First-principles data

Within HISS, monoclinic ordered Hf$_{0.5}$Ti$_{0.5}$CoB$_{3}$ (C2/m) (pressure: 10 GPa) is found to have a calculated E$_{g}$ of 0.00 eV.

monoclinic ordered Cs$_{2}$SeTe$_{0.5}$S$_{1.5}$ (Cc) (P1-ordered, unlike-pair fraction 38%) was studied in HSE06 (remark: doubtful: a label or description may not fit the structure that was computed), where its calculated E$_{g}$ equals 1.87 eV.